Formula  Space group  Case  Theory  Remark  Result  observed
Cs5ClBr4  I4/m  -  DFT (PBE)  -  CBM effective mass 0.36 m_e  -
Ba4Ti2PtO10  Cmce  K substituting for Ba (9-fold site), 1 in 8  DFT (PBEsol)  -  substitution energy E_sub 3.62 eV  -
CrWB2  Amm2  (010) surface, 4.5 Å film  DFT-LDA  doubtful  surface energy σ 4.46 J/m^2  -
TiAuAg2  P4/mmm  (110) surface, 9.5 Å film  EAM (force field)  -  surface energy σ 0.83 J/m^2  -
ordered Mg0.5Zn0.5O  P-4m2, #115  N_O center, substitution level 1/16  DFT (PBEsol)  doubtful: it includes the strain energy of another functional's geometry  substitution energy E_sub 5.09 eV  -
spinel MgSc2Se4  Fd-3m  -  DFT (PBEsol)  -  volume 24.4 A^3/atom  -
InN (indium nitride)  -  (10-10) surface, 12.4 Å thick film  r2SCAN meta-GGA  -  VBM depth below vacuum 5.22 eV  -
Ba2Pd7Hg3O14 (barium palladium mercury oxide)  C2/m, #12  neutral V_O center (site 5 of 5), 26-atom host supercell  DFT (PBE)  -  avg. 1NN radial relaxation around the defect (+ outward, − inward) -0.254 Å; maximum atomic displacement in the host lattice 0.421 Å  -
BaSrTiSnO6  Pmmm, #47  -  DFT (PBE)  -  ΔH_f -2.64 eV atom⁻¹  -
theta-Al2O3(100)  -  5.8 Å thick film  DFT (PBEsol)  doubtful: it includes the strain energy of another functional's geometry  surface energy σ 0.73 J/m^2  Al2O3 (phase not stated): mean surface energy 0.905 J/m² (face)
HgSO4  Pmn21  (100) surface, 9.8 Å film  DFT (PBE)  doubtful: it includes the strain energy of another functional's geometry  surface energy σ 0.23 J/m^2  -
Ni-Mn-Al compound Ni2MnAl  P4/mmm, #123  -  WC  -  net magnetization 1.05 μ_B/atom  -
ZrMo2 Laves phase  -  Mn_Mo center, substitution level 1/16  PET-OMat-S (machine-learned potential)  -  substitution energy E_sub 0.05 eV  -
Hf2TiC3 (hafnium titanium carbide)  Immm, #71  (001) surface, 19.1 Å thick film  DFT (PBE)  -  average DOS within approximately ±0.2 eV of the Fermi level 0.243 states/eV per atom  -
thiospinel ZnCo2S4  -  neutral V_Zn center, 28-atom host supercell  DFT (PBEsol)  -  theoretical largest gap near E_F 0.345 eV; theoretical energy gap between occupied and unoccupied states 0.000 eV  -
GaAl2Sb3 (gallium aluminum antimonide)  P3m1, #156  -  DFT (PBE)  -  ΔH_f -0.16 eV atom⁻¹  -